First-principles data

DFT-PBEsol gives orthorhombic CuAu5In2 in Pmm2 a cell volume per atom of 17.3 Å³ per atom. AM05 predicts that tetragonal Co4ZnAl3 in P4/mmm has a cell volume per atom of 11.2 Å³ per atom.